Computed values

Compound, Symmetry, Case, Method, Remark, Calculated E_g [eV], expt.
Mo2SeTe3, P3m1, "+1.6% [0001] uniaxial strain, lateral dimensions fixed", PBE0, "doubtful: the pseudopotential, basis or grid may have caused an error", 1.78, -
Ga4InSb5, R3m, -, PBE+D3(BJ), -, 0.00, -
MoZrN2, P-6m2, -, LDA, -, 0.00, -
Pt2CoSi6, P-3m1, -, AM05, -, 0.00, -
hexagonal zinc monoselenide, -, -, GW (G0W0 from PBE), -, 2.45, band gap 2.8 eV (wurtzite)
MgCaPBr, R3m, -, GLLB-SC, -, 3.55, -
TiSSe, -, "sheet, on the lattice of MoSSe", HSE, -, 0.00, -
Cs2Ge2Cl3Br3, Cm, -, GW (G0W0 from PBE), -, 1.47, -